Simulation summary

Compound  System  Theory  Remark  Vibration frequency of the softest of the three bromine modes in a static host [cm^-1]  Br vibrational frequency (host atoms fixed, middle of three modes) [cm^-1]  Vibration frequency of the stiffest of the three bromine modes in a static host [cm^-1]
an extra Br atom in amorphous MoN  in one cell, at the most stable site, with nearby atoms Mo 2.51, Mo 2.52, Mo 2.60, N 2.64, Mo 2.67, N 2.72 Å away  r2SCAN meta-GGA  a most stable site has a host atom moved to another place, and a lower one may have been missed; a learned potential made the glass  162  214  242